Compound; Space group; System; Functional; Formation enthalpy [eV]
Mg2PtGaO6; R3; neutral missing Mg atom (site 1 of 2), 40-atom supercell, referenced to the pure elements; PBEsol; 7.66